DFT results

an O3≡Si• dangling bond near the SiO2/Si(001) interface (3.1 Å into the amorphous SiO2 from interface 1, total charge 0, reaction: Si• + HF → Si-F + H) was studied in r2SCAN+rVV10 + transition-state theory with a kT/h prefactor (remark: one path at one site in one model; the products have a lower arrangement; not checked against measurements), where its log10 kr (s⁻¹, ZPE-corrected, T = 125 °C) equals -8.9 and its log10 kr (s⁻¹, ZPE-corrected, T = 400 °C) equals 0.2.